Computed values

Cr1 O6 V3 (No. 146) by BLYP => heat of formation -2.39 eV per atom
ordered GaSe₀.₅S₀.₅ (No. 160) by PBE+D3(BJ) => unit-cell parameter a 3.682 Å, lattice constant c 46.78 Å, density 4.544 g/cc, average nearest-neighbour interatomic distance 2.407 Å
L12 Pd3Fe (Pm-3m) by MEAM (force field) => V/N 14.2 Å3/atom
ordered AlP₀.₅Sb₀.₅ (No. 156) by HSE06@PBE => calculated minimum direct band gap 0.889 eV